[PET-OMAD-S (machine-learned potential)] CaAuPtGe2 (I-4m2): compression modulus = 96 GPa
[PET-OMAD-S (machine-learned potential)] As1 In2 Sb1 (No. 166) (remark: without LO-TO splitting): highest-frequency Γ mode without LO–TO splitting = 125 cm⁻¹
[PET-OMat-S (machine-learned potential)] Ca1 Pd2 Sn1 (No. 166): lowest zone-centre optic mode frequency (negative when imaginary) = 72.06 cm⁻¹
[AM05] Pb1 Se1 Te2 Zn2 (No. 8): electron effective mass m* = 0.52 m0